Simulation summary

amorphous phase of Rh35Al65, melt-quenched, atoms at rest by PBEsol + Kubo-Greenwood (remark: the same calculation in r2SCAN missed its lab check on glasses; a learned potential made the glass) => ρ_res 205 uOhm cm
Pt7Cu (#225) by r²SCAN (remark: not checked against measurements) => areal ballistic conductance for transport normal to the (001) plane 1.49 ×10¹⁵ S/m², areal ballistic conductance for transport normal to the (110) plane 1.48 ×10¹⁵ S/m², areal ballistic conductance for transport normal to the (111) plane 1.40 ×10¹⁵ S/m², mean ballistic G/A, averaged over all planes 1.49 ×10¹⁵ S/m²
InGaZnO4 (amorphous, low density, 5.24 g/cm³), O atom (neighbours Ga at 1.82 Å (which has 5 O), Ga at 1.92 Å (4 O), Zn at 1.97 Å (4 O); 2.48 Å from the defect) at interstitial H (charge -1; as H on metal; nearest metals Ga at 1.6 Å, In at 2.0 Å, Ga at 2.9 Å, Ga at 3.1 Å and Ga at 3.1 Å) by HSE06 ΔSCF on r2SCAN geometries (remark: not checked against measurements; a learned potential made the glass; usually not the lowest form at this charge; without the cell's charged background, about 0.2 eV higher per unit of positive charge) => O 1s binding energy relative to the average for oxygen in the defect-free film -0.14 eV
CH3 adsorbed on the hydroxylated monoclinic HfO2 (-111) surface (2.3 terminal OH/nm² and 2.3 bridging OH/nm²), coverage 0.76 per nm², intact by ωB97M-V//r2SCAN+rVV10 (remark: not checked against measurements) => E_ads (negative for stable adsorption) -0.51 eV
SiFCl + H channel of gas-phase SiHFCl dissociation by PBE0-D3(BJ)//ωB97X-D3(BJ) (remark: not checked against measurements) => D_0 1.95 eV
near-interface oxygen vacancy in a-Al2O3/a-InGaZnO4, 1.6 Å into the amorphous InGaZnO4 from interface 2, at a site bonded to 2 In + 2 Zn by r²SCAN (remark: one site in one model; a metastable level in HSE06; the glass itself may hold the carrier; includes a wider rearrangement of the stack; the same calculation in HSE06 missed its lab check) => Et − Ev (+1/0), a-InGaZnO4 1.41 eV
bare bixbyite Y2O3(111), surface Y atom (bonded to 5 O, and to O of the adsorbate; 1.0 Å below the adsorbate-free surface's top heavy atom) beside reacted MoO2Cl2 (split into ClMoO2 (on O and Y) and Cl (on Y)), coverage 0.52 per nm² by PBEsol ΔSCF on r2SCAN+rVV10 geometries (remark: its lab check passed, but had no case like this; its calibration, in a metal, may not carry over; other products may be lower; less sure for a transition metal in a compound) => Y 3d5/2 BE (vs. E_vac of the adsorbate-free surface, one-point calibration to experiment) 161.08 eV
α-Al2O3, Si_Al–H_i complex, charge -1, spin 1/2, about C3 symmetry, nucleus: Al with 6 O at 1.88 to 1.96 Å, 3.1 Å from the atom with the most spin by r2SCAN on HSE06 geometries => aluminum-27 nuclear quadrupole coupling eQV_zz/h 1.98 MHz, local spin population from Voronoi analysis -0.001 electrons
CHOH* ⟶ COH* + H* at the Si-terminated (011) facet of PtSi (lattice constants b < a < c) by harmonic transition-state theory on r2SCAN+rVV10//rev-vdW-DF2 (remark: the same calculation in rev-vdW-DF2 missed its lab check on barriers) => log₁₀ of the forward rate constant kf (s⁻¹) at 200 °C -2.6, log₁₀ of the forward rate constant kf (s⁻¹) at 300 °C 0.1, log₁₀ of the forward rate constant kf (s⁻¹) at 400 °C 2.0
SiBr3N(CH3)2(ads) → N(CH3)2(ads) + SiBr3(ads) on TaSi2(10-12) with Si termination by rev-vdW-DF2 (remark: this method missed its lab check) => reaction barrier measured from the adsorbed reactant 1.00 eV, apparent activation barrier, referenced to the gas-phase reactant 0.21 eV
densified non-crystalline SiO2, one Xe atom, at one cell's bottleneck, in a ring of 9 Si and 9 O atoms, centred 1.64 Å from the nearest atom of the undisturbed glass, closest contact Xe to O 2.68 Å, at the transition state by r2SCAN+rVV10 (remark: the glass is a bond-switching model) => Xe Bader charge 0.07 e, maximum displacement magnitude among the glass matrix atoms 1.15 Å, host strain energy 2.64 eV
sinoite (Si2ON2), Re_Si center by HSE (remark: spin-orbit coupling matters here, and is left out; less sure for a partly filled d or f shell; the host's gap may be too narrow) => ε(−1/−2) − Ev 4.74 eV, Ec − ε(−1/−2) 1.86 eV, ε(−2/−3) − Ev 5.57 eV, Ec − ε(−2/−3) 1.02 eV
Ga2O3 in the amorphous phase, O atom (bonded to 4 Ga at 1.93 to 2.17 Å), defect-free, quenched sample 3 by LAK on r2SCAN geometries (remark: such values missed their lab check; a learned potential made the glass) => ¹⁷O C_Q 3.27 MHz
gas-phase dissociative electron attachment e⁻ + InMe2(CH2SiMe3) → InMe2⁻ + CH2SiMe3 by ωB97M-V//ωB97X-D3(BJ) (remark: not checked against measurements) => thermodynamic energy threshold E_thr at 0 K 1.58 eV
amorphous indium zinc oxide with an atomic In:Zn ratio of 1:1, In atom (bonded to 5 O; 3.19 Å from the defect) at an O vacancy holding one H (charge +1; as H on metal; the missing O was bonded to 4 In; nearest metals In at 2.1 Å, In at 2.2 Å, In at 2.8 Å, Zn at 3.2 Å and In at 3.2 Å) by HSE06 on r2SCAN geometries (remark: such values missed their lab check, which had only other elements; a learned potential made the glass; includes a lasting rearrangement of the glass) => ¹¹⁵In NQCC (C_Q) 241 MHz
β-Si3N4(0001) covered with NH2 (6.0 nm⁻²) and NH (6.0 nm⁻²), band of the C-H stretch of CH2 bonded to C and N (the higher in wavenumber of 2 such; 2 modes per cell) at the reacting site after the step N-H* + Hf(NEtMe)4 → N-Hf(NEtMe)3* + HNEtMe, 1.5 nm² cell by GGA-PBEsol (remark: the product may have lower forms) => average length of the bonds undergoing the stretching vibration 1.105 Å